With OFR2, we obtain for orthorhombic Ti2NbAl3 (Cmmm, orthorhombic) a calculated band gap of 0.00 eV.
Calculations on Nb3W (Pm-3n) with MN12-SX yield a calculated band gap of 0.00 eV.